DFT (LDA) run on Ba2Au4ZnGe3 (barium gold zinc germanide) in P-4m2, #115 (remark: doubtful: it includes the strain energy of another functional's geometry) finished: formation energy from the elements = -0.54 eV atom⁻¹
DFT (LDA) run on GaInCuAgSe4 in I-4, #82, substitutional Hg on the In site, substituted fraction x = 1/4 finished: calculated E_LUMO − E_HOMO = 0.000 eV